Computed values

When a Zr substitutional on Ga (ZrGa) in rhombohedral ZnInGaO4 (IGZO) (space group #160) (modeled as ordered, q = +1 defects at 1E20/cm³, no phonon scattering by electrons or holes) is calculated with PBEsol (partly with r²SCAN force constants) + T-matrix and Boltzmann transport (remark: the same calculation in r2SCAN missed its lab check on dopants that give free carriers; the real, disordered material conducts heat much less well), the mean inverse phonon lifetime at 0.5 THz from the defect mass difference alone is 0.00059 ns⁻¹, the mean inverse phonon lifetime at 1 THz from the defect mass difference alone is 0.0095 ns⁻¹, the mean inverse phonon lifetime at 1.5 THz from the defect mass difference alone is 0.053 ns⁻¹, the mean inverse phonon lifetime at 2 THz from the defect mass difference alone is 0.17 ns⁻¹, the mean inverse phonon lifetime at 3 THz from the defect mass difference alone is 0.45 ns⁻¹ and the mean inverse phonon lifetime at 4 THz from the defect mass difference alone is 4.6 ns⁻¹.
When a Be substitutional on C (BeC) in 3C-carborundum (space group #216) (defect charge +4, off-center Be resembling an interstitial next to a vacancy, scattering by free carriers excluded, 1e20 defects per cm³) is calculated with r²SCAN + T-matrix and Boltzmann transport (remark: this method missed its lab check on dopants that give free carriers), the mean inverse phonon lifetime at 2 THz from the defect mass difference alone is 0.00073 ns⁻¹, the mean inverse phonon lifetime at 3 THz from the defect mass difference alone is 0.0038 ns⁻¹, the mean inverse phonon lifetime at 4 THz from the defect mass difference alone is 0.012 ns⁻¹, the mean inverse phonon lifetime at 6 THz from the defect mass difference alone is 0.069 ns⁻¹, the mean inverse phonon lifetime at 8 THz from the defect mass difference alone is 0.28 ns⁻¹ and the mean inverse phonon lifetime at 12 THz from the defect mass difference alone is 0.49 ns⁻¹.
We ran r²SCAN + T-matrix and Boltzmann transport on an In substitutional on Ga (InGa) in corundum-type gallia (charge state 0, 1×10²⁰ defects per cm³) (remark: this method missed its lab check) and found that its mean inverse phonon lifetime at 1.5 THz from the defect mass difference alone is 0.12 ns⁻¹, its mean inverse phonon lifetime at 2 THz from the defect mass difference alone is 0.47 ns⁻¹, its mean inverse phonon lifetime at 3 THz from the defect mass difference alone is 5.4 ns⁻¹, its mean inverse phonon lifetime at 4 THz from the defect mass difference alone is 27 ns⁻¹, its mean inverse phonon lifetime at 6 THz from the defect mass difference alone is 20 ns⁻¹ and its mean inverse phonon lifetime at 8 THz from the defect mass difference alone is 21 ns⁻¹.